Simulation summary

* B4 zinc monoxide, nearest-neighbor V<sub>Zn</sub>–Ga<sub>Zn</sub> pair, charge 0, spin 1/2, about C1 symmetry, nucleus: Zn with 4 O at 1.97 to 1.98 Å, 3.55 Å from the atom with the most spin: r²SCAN on HSE06 geometries (remark: the isotropic part lacks core polarization) a<sub>iso</sub>(⁶⁷Zn) -3.35 MHz, b(⁶⁷Zn) (hyperfine convention A∥ = a + 2b) -0.36 MHz
* indium gallium zinc oxide [P2/m, no. 10], nearest-neighbor F<sub>i</sub>–F<sub>O</sub> pair, Ga and Zn ordered in rows, charge +1, spin 1/2, on the O site with 2 Ga and 2 Zn at a mean 1.99 Å, about C1 symmetry, nucleus: Zn with 5 O at 1.96 to 2.13 Å, 2.13 Å from the atom with the most spin: DD-PBE0 on HSE06 geometries (remark: the isotropic part lacks core polarization) a<sub>iso</sub>(⁶⁷Zn) -24.5 MHz, b(⁶⁷Zn) (hyperfine convention A∥ = a + 2b) 1.10 MHz